First-principles data

Calculations on MgZnBiSbN₄ (#119) with PBE+D3(BJ) (remark: doubtful: the cell and its end members may not have kept one structure) yield an enthalpy of mixing ΔH_mix from the I4̄m2 end members Mg₂BiSbN₄ and Zn₂BiSbN₄ of -4.906 meV/atom.